1. ordered Cd<sub>0.25</sub>Hg<sub>0.25</sub>Zn<sub>0.5</sub>Se in P-42m, #111: M06-SX computed widest gap in the density of states around E<sub>F</sub> 1.510 eV, computed HOMO-LUMO energy gap ΔE<sub>HL</sub> 1.510 eV
2. La<sub>3</sub>Pt<sub>4</sub>Zn<sub>4</sub> in C2/m, #12, Cd-on-Zn substitution (CdZn), sublattice concentration 1/12: SevenNet-l3i5 (machine-learned potential) substitution energy E<sub>sub</sub> 0.3 eV
3. GeI<sub>3</sub>Tl in Pnma, #62, Pb-on-Tl substitution (PbTl), sublattice concentration 1/8: MACE-MPA-0 (machine-learned potential) substitution energy E<sub>sub</sub> 0.4 eV
4. Sr2SnPbH12 in R-3: r2SCAN-L mean atomic volume 12 Å³ per atom